DFT results

With DFT-r2SCAN, we obtain for a Si dangling bond (backed by two Si and one O) with added OH near the interface of HfO2 on Si(001) (0.5 Å below the upper HfO2/Si(001) interface (interface 1), in the Si) (remark: one site in one model; the site was built around H, so may be tight; a lower structure may be missing; not checked against measurements) a binding energy with respect to a gas-phase OH radical, positive when bound, with charge q = 0 before and after of 5.30 eV, a binding energy (positive if bound) relative to a free OH radical (Fermi level at the VBM of Si) of 5.30 eV, a binding energy (positive if bound) relative to a free OH radical (Fermi level at mid-gap of Si) of 5.30 eV and a binding energy (positive if bound) relative to a free OH radical (Fermi level at the CBM of Si) of 5.30 eV.
With DFT-r2SCAN, we obtain for rhombohedral (R3m) InGaZnO4 in which 6.25% of the Ga is replaced by Sn ([Sn] = 7.7×10²⁰ cm⁻³) (crystal with separate Ga and Zn layers, neutral dopants in a periodic supercell, undoped r2SCAN lattice parameters, without SOC) (remark: not checked against measurements) an E_F − E_C (undoped host with the same number of electrons in jellium) of 1.003 eV.
With transition-state theory on optB88-vdW//r2SCAN+rVV10, we obtain for the reaction MoO2Cl2 → MoO2Cl2* (between the inhibitors) at a full inhibitor layer of butanoic acid (bound by nPrCOOH → C4H7O* + O* + ½ H2; 3.9 per nm²) on clean Mo(110) surface (at a gas pressure of 10 Pa, in a 1.54 nm² simulation cell) (remark: not checked against measurements; a lower path may exist; from a constrained structure, not a true saddle; the inhibitors move aside, over an unknown barrier; the top may be a constrained point on the way into the layer; with estimated vibrations) a base-10 logarithm of the unimolecular rate constant from the adsorbed state in s⁻¹ at 400 °C of 7.5.
Calculations on the reaction In* + TaF5(g) → [1 Ta in In's place, with 2 F adsorbed]* + InF3(g) at a top In atom (originally bonded to 5 O) on pristine bixbyite In2O3(111) surface (surface area of 1.78 nm² per cell) with HSE06-D3(BJ)//r2SCAN+rVV10 (remark: not checked against measurements) yield a conversion reaction energy of 0.39 eV.
With HSE06 on r2SCAN geometries, we obtain for Si-site Al impurity at the basal 90° Shockley partial dislocation with C core in silicon carbide in P6_3mc (4H polytype, Burgers vector 1/3⟨1-100⟩, line along ⟨11-20⟩, glide plane (0001), core structure: glide set, with the double-period reconstruction, one defect per 12.3 Å of line) (remark: not checked against measurements) a stable q (core site, E_F − E_V = E_g/2) of -1 e and a lowest-formation-energy charge state in the bulk crystal, E_F at midgap of -1 e.
Calculations on the first intermediate in the aqueous cleavage of the Ge-Si bond of Ge(SiH3)(OH)2-SiH3 (a cluster model of SiGe) by water (helped by NH3) (3 further explicit waters, etchant at 1 mol/L, associative path; at this point: adduct) with ωB97M-V/SMD//B3LYP-D4 yield a Wiberg index of the scissile Ge–Si bond to the leaving group of 0.93, an intrinsic atomic orbital partial charge on the central germanium atom of 0.87 e and an IAO partial charge of the leaving silicon atom of 0.39 e.
Calculations on the gas-phase dissociative ionization e⁻ + Ir(EtCp) → Ir + EtCp⁺ + 2 e⁻ with r2SCAN-D4//ωB97X-D3(BJ) (remark: not checked against measurements; includes a large, rough spin-orbit shift; a ground state's spin is unsure) yield a 0 K thermochemical threshold energy of 10.83 eV.
With rev-vdW-DF2, we obtain for the reaction HCOOH* + I* → HCOO* + HI* on the Cu(111) surface (remark: not checked against measurements) a surface reaction energy ΔE, each adsorbate in its own cell of 1.23 eV.
With detailed balance with unit sticking on rev-vdW-DF2, we obtain for Ti(C6H6)2 on Al-terminated Al3Ti(110) (remark: this method missed its lab check on binding energies) a log10 of the thermal desorption rate constant k_des in s⁻¹ at 200 °C of 9.3, a log10 of the thermal desorption rate constant k_des in s⁻¹ at 300 °C of 10.5 and a log10 of the thermal desorption rate constant k_des in s⁻¹ at 400 °C of 11.4.
Calculations on gaseous GeMe3(SiH3) (name: trimethyl(silyl)germane) with ωB97M-V//ωB97X-D3(BJ) (remark: not checked against measurements) yield a vertical ionization energy of 9.43 eV and an adiabatic ionization energy of 8.51 eV.
With r2SCAN with semicore states, we obtain for an O atom (bonded to 2 Ga and 1 Zn at 1.85 to 1.93 Å) in underdense amorphous InGaZnO4 of density 4.75 g/cm³ (defect-free quenched configuration #1) (remark: such values missed their lab check; a learned potential made the glass) an oxygen-17 quadrupolar coupling C_Q of 4.51 MHz.
Calculations on SiClF3 on Si-terminated Mo5Si3(110) with rev-vdW-DF2 yield an adsorption-induced change in zero-point energy of 0.02 eV, a net Bader charge of the adsorbate of -0.06 e, a ΔΦ (after minus before adsorption) at one adsorbate per 1.01 nm² of 0.03 eV and a highest harmonic vibrational frequency of the adsorbate of 962 1/cm.
Calculations on dissociation of adsorbed CH3CH2CH3 into CH3CH2CH2* and H* on Si-terminated t-MoSi2(112) (tetragonal) with rev-vdW-DF2 yield a C-H bond length in the transition state (breaking bond) of 1.46 Å, an imaginary frequency of the transition state (magnitude, rigid slab) of 1361 1/cm, a q_Bader(ads) at the TS of -0.39 e and a zero-point energy contribution to the forward activation barrier of -0.15 eV.
Calculations on gaseous Al(PH3) (name: (phosphine)aluminium) with ωB97M-V//ωB97X-D3(BJ) yield a 2S+1 (ground state) of 2.
Calculations on a Ge_Al center in α-aluminum oxide in R-3c (charge 0, spin 1/2, about C3 symmetry, nucleus: Al with 6 O at 1.84 to 1.98 Å, 2.85 Å from the atom with the most spin, mean of 3 alike) with DFT-HSE06 (remark: this charge is never the stable one; the isotropic part lacks core polarization) yield an aluminum-27 A-tensor principal value closest to zero of -3.40 MHz, a ²⁷Al principal hyperfine constant A_ii (middle in magnitude) of -4.65 MHz and an aluminum-27 A-tensor principal value with the largest magnitude of -4.90 MHz.
With rev-vdW-DF2, we obtain for Ru(Me-amd)2 adsorbed on Al-terminated RuAl(100) (Me-amd: N,N'-dimethylacetamidinate) a d_min(Ru–Al), adsorbate Ru to surface Al of 2.81 Å, a d_min(N–Al), adsorbate N to surface Al of 2.00 Å, an intramolecular Ru–N bond length of the adsorbed species of 2.15 Å, a longest C–N bond in the adsorbed species of 1.47 Å, an intramolecular Ru–C bond length of the adsorbed species of 2.07 Å and a d_C–C of the adsorbed species of 1.50 Å.
With DD-PBE0 on HSE06 geometries, we obtain for Mn on Hf's site in monoclinic HfO2 in P21/c (charge 0, spin 3/2, about C1 symmetry, nucleus: Hf with 7 O at 2.04 to 2.22 Å, 3.1 Å from the atom with the most spin) an integrated spin magnetization in the atom's Voronoi volume of 0.003 electrons.
Calculations on an O atom (neighbours Zn at 2.06 Å (which has 4 O), Zn at 2.07 Å (5 O), In at 2.07 Å (5 O), In at 2.19 Å (5 O); 2.52 Å from the defect) at an O vacancy (charge +2; the missing O was bonded to 3 In and 1 Zn; nearest metals Zn at 2.1 Å, In at 2.4 Å, In at 2.6 Å, In at 2.7 Å and Zn at 2.8 Å) in amorphous indium-zinc oxide (1:1 In:Zn) with HSE06 ΔSCF on r2SCAN geometries (remark: not checked against measurements; a learned potential made the glass; without the cell's charged background, about 0.2 eV higher per unit of positive charge) yield an O 1s core-level shift (CLS) from the mean O binding energy in the pristine film of 0.33 eV.
With CCSD(T)//ωB97X-D3(BJ), we obtain for gas-phase negative ion formation via e⁻ + OsI4 → OsI3 + I⁻ (remark: not checked against measurements) a 0 K thermochemical threshold energy of -0.85 eV.
With ωB97M-V//PBE0-D3(BJ), we obtain for the gas-phase reaction GaH3 + HF → GaH2F + H2 (remark: not checked against measurements; the barrier from the reactants' complex may be much higher) a ΔH‡ (298 K), one step, relative to separated reactants of 17.2 kJ mol⁻¹, an apparent Gibbs free energy barrier of the single step at 298 K and 1 bar, relative to infinitely separated reactants of 54 kJ mol⁻¹, an apparent Gibbs free energy barrier of the single step at 500 K and 1 bar, relative to infinitely separated reactants of 79 kJ mol⁻¹ and an apparent Gibbs free energy barrier of the single step at 700 K and 1 bar, relative to infinitely separated reactants of 105 kJ mol⁻¹.
With HSE06 on r2SCAN geometries, we obtain for the metal with the most spin at interstitial H (charge 0; with a neutral H atom or a hole on O) in amorphous indium-zinc oxide (1:3 In:Zn) (remark: a learned potential made the glass; the isotropic part lacks core polarization; such forms are almost never the stable ones; some sites aren't minima in HSE06; most sites ionize in HSE06) an isotropic ⁶⁷Zn hyperfine coupling (mean over 11 sites where that is Zn) of -36.0 MHz, an isotropic ⁶⁷Zn hyperfine coupling (lowest of 11 sites where that is Zn) of -91.0 MHz, an isotropic ⁶⁷Zn hyperfine coupling (highest of 11 sites where that is Zn) of 33.0 MHz and a scatter (1σ) of the isotropic ⁶⁷Zn hyperfine coupling (over 11 sites where that is Zn) of 32 MHz.
Calculations on Ag3Sb in Pmmn (structure optimized with r2SCAN, axes chosen so that b > c > a) with DFT-PBEsol yield a ρ₀λ product along a (constant mean free path approximation) of 20.0 ×10⁻¹⁶ Ω m², a resistivity–mean free path product for transport along b, constant-λ approximation of 21.1 ×10⁻¹⁶ Ω m², a product of bulk resistivity and electron mean free path for current along c, with constant mean free path of 27.6 ×10⁻¹⁶ Ω m² and a ratio λ/⟨σ⟩ of mean free path to direction-averaged conductivity (constant λ) of 22.5 ×10⁻¹⁶ Ω m².
With HSE06 (partly with r2SCAN force constants) + T-matrix and Boltzmann transport, we obtain for a C_O center in periclase (magnesia) (defect charge +4, off-center C resembling an interstitial next to a vacancy, scattering by free carriers excluded, 1e20 defects per cm³, at 300 K within the RTA) (remark: the same calculation in r2SCAN missed its lab check on dopants that give free carriers; the defect's scattering is probably a little low) a frequency up to which the spectral thermal conductivity integrates to 50% of κ_lat of 4.9 THz and a cutoff phonon mean free path for 50% accumulation of κ_lat of 29 nm.
Calculations on the initial uptake of tricarbonyl(trimethylenemethane)ruthenium after the inhibitor thiophene (100 Pa; a layer with a one-molecule gap in each cell wherever it stays) on bare Ru(0001) as against amorphous SiO2 with 4.1 × 10¹⁴ OH/cm² (10 Pa precursor partial pressure) with transition-state theory on r2SCAN+rVV10 (no better than guessing on published processes) (remark: this method missed its lab check on sticking probabilities; first steps on ideal surfaces, not a film's selectivity; one patch of a glass that a learned potential made; the limits are for a further step that takes 1 s or no time; the reference surface relaxed to a lower form; the slab has a lower form; this approach missed its lab check on selectivity; uptake on Ru(0001) is rough) yield a lower bound on the orders of magnitude by which uptake is faster on Ru(0001) than on SiO2 at 250 °C of 7.2, a lower bound on the orders of magnitude by which uptake is faster on Ru(0001) than on SiO2 at 350 °C of 6.6, an upper limit of log10 of the uptake rate on Ru(0001) over that on SiO2 at 250 °C of 8.7 and an upper limit of log10 of the uptake rate on Ru(0001) over that on SiO2 at 350 °C of 9.9.